Computed values

[DFT (r2SCAN)] α-CTa2 (P-3m1), neutral Ta vacancy, 27-atom cell: electronic DOS in a window of about ±0.4 eV centered on the Fermi energy = 0.369 states/eV per atom
[v2-sregTM] intermetallic SrMg5Zn2 (#71), indium dopant on a magnesium site (In_Mg) (10-fold site), substitution level 1/15: electronic DOS in a window of about ±0.4 eV centered on the Fermi energy = 0.466 states/eV per atom
[DFT (r2SCAN)] K2NaGaH6 (Fm-3m): electron band mass = 0.36 mₑ
[DFT-PBEsol] Cd5B3O9Cl (#8), neutral oxygen vacancy (V_O) (site 3 of 5), 36-atom cell, chemical potentials of the pure elements: formation energy E_f = 4.52 eV
[DFT (r2SCAN)] intermetallic TaNbRu3Co3 (#115), iridium dopant on a ruthenium site (Ir_Ru) (next to 4 Co, 4 Nb and 4 Ru), with 16.7% iridium: cell parameter a = 3.772 Å, c-axis lattice parameter = 7.445 Å, average nearest-neighbor distance at the 12-coordinate dopant site = 2.679 Å, volume change per atom = 0.268 %
[vdW-DF2] SrPdZnGa2 (I-4m2): electronic DOS in a window of about ±0.4 eV centered on the Fermi energy = 0.490 states/eV per atom
[MACE-MPA-0 (machine-learned potential)] LaPt4Si (lanthanum platinum silicide) (#65): average volume per atom = 18.3 A^3/atom
[hybrid DFT (HSE06)] BaTi4O6 (barium titanium oxide) (#123), neutral titanium vacancy (V_Ti) (4-fold site), 33-atom cell, chemical potentials of the pure elements (remark: doubtful: it includes the strain energy of another functional's geometry): formation energy E_f = 2.65 eV
[DFT-PBEsol] (100)-oriented LaRu2Si2N surface (#139), thickness t = 10.2 Å: surface formation energy = 2.09 J m⁻²
[DFT (r2SCAN)] (10-10)-oriented Y3CBi surface (#194), thickness t = 17.5 Å: work function Φ = 3.46 eV
[DFT-PBEsol] InAlBP3 (#156): isotropic shear modulus μ (Hill approximation) = 44.34 GPa, aggregate Young's modulus Y (VRH) = 113.8 GPa, elastic stiffness constant C11 = 134.9 GPa, elastic stiffness constant C12 = 51.14 GPa, elastic stiffness constant C13 = 52.41 GPa, elastic stiffness constant C33 = 224.0 GPa
[PBEsol+D3(BJ)] N2H3I3 (#11), neutral iodine vacancy (V_I) (site 2 of 3), 32-atom cell, chemical potentials of the pure elements (remark: doubtful: it includes the strain energy of another functional's geometry): formation energy E_f = 1.68 eV
[DFT (r2SCAN)] MnNi5P (manganese nickel phosphide) (#123), neutral phosphorus-on-manganese antisite (P_Mn), calculated in a cell of 28 atoms: electronic DOS in a window of about ±0.4 eV centered on the Fermi energy = 0.516 states/eV per atom, electron spin polarization in an energy window around EF = 8.08 %, total spin magnetic moment of the cell = 14.52 μB, largest local spin magnetic moment μ_spin = 3.914 μB
[DFT-PBEsol] intermetallic LaPt3Al2 (#191), neutral lanthanum vacancy (V_La), calculated in a cell of 36 atoms: electronic DOS in a window of about ±0.4 eV centered on the Fermi energy = 0.375 states/eV per atom
[DFT (r2SCAN)] Cu8In3Sn (P3m1): cell parameter a = 5.033 Å, c-axis lattice parameter = 8.117 Å
[TM] Ga3Se4 (gallium selenide) (#215), neutral selenium vacancy (V_Se), calculated in a cell of 28 atoms: electronic DOS in a window of about ±0.4 eV centered on the Fermi energy = 0.041 states/eV per atom
[PET-MAD-S 1.6 (machine-learned potential)] BaZnP (barium zinc phosphide) (#12), (110) surface plane, thickness t = 11.7 Å: surface formation energy = 0.84 J m⁻²
[hybrid DFT (HSE06)] K5AuP2 (potassium gold phosphide) (#194), cesium dopant on a potassium site (Cs_K) (next to 7 K and 4 P), substitution level 1/30: calculated maximum bandgap in the neighbourhood of the Fermi energy = 1.081 eV, calculated energy gap between occupied and unoccupied states = 1.081 eV
[vdW-DF-cx] Mg2Pb5Se7 (magnesium lead selenide) (#2), sodium dopant on a magnesium site (Na_Mg), substitution level 1/4: calculated maximum bandgap in the neighbourhood of the Fermi energy = 0.865 eV, calculated energy gap between occupied and unoccupied states = 0.000 eV
[DFT (r2SCAN)] IrTe5 (iridium telluride) (#12), (010) surface plane, thickness t = 4.1 Å: work function Φ = 4.43 eV
[PET-OMat-S (machine-learned potential)] intermetallic CoRu3Cu3 (#44): heat of formation = 0.25 eV/atom
[DD-r²SCANH] TlAu3O6 (thallium gold oxide) (#12), neutral helium in an interstitial position (He_i), calculated in a cell of 30 atoms: calculated maximum bandgap in the neighbourhood of the Fermi energy = 2.494 eV, calculated energy gap between occupied and unoccupied states = 2.494 eV
[MACE-MPA-0 (machine-learned potential)] intermetallic Ca4Ir (#141), nickel dopant on an iridium site (Ni_Ir), substitution level 1/6: substitution energy = 1.01 eV
[hybrid DFT (HSE06)] chalcopyrite CuAlS2, gold dopant on an aluminum site (Au_Al), substitution level 1/8: calculated maximum bandgap in the neighbourhood of the Fermi energy = 2.504 eV, calculated energy gap between occupied and unoccupied states = 0.000 eV [measured: undoped CuAlS2 (chalcopyrite, I-42d): band gap 3.5 eV (direct)]